Formula	Space group	Case	Theory	Remark	Hole effective mass (harmonic mean over directions) [m_e]
orthorhombic ordered Zr₀.₅Ti₀.₅O₂	Cmmm	+1% biaxial strain parallel to (001)	r2SCAN	-	2.238
tetragonal CaPb₂Zr₃O₉	P4mm	-	PBEsol	-	0.833
orthorhombic ordered Rb₀.₅Li₀.₅TaO₃	Pmm2	+2% strain along the [100] axis, no transverse cell relaxation	PBE	doubtful	1.969
hexagonal Zr₃Ge₃N₈	P-6	-	r²SCAN+rVV10	-	1.328